Computed values

oxygen-vacancy–nitrogen complex near the interface of m-HfO₂(001) grown on a-SiO₂, z = 0.8 Å into m-HfO₂, with z = 0 at interface 2 by HISS (remark: one site in one model; the same calculation in HSE06 missed its lab check) => transition level above valence band of monoclinic HfO2 (+1/-1) 3.16 eV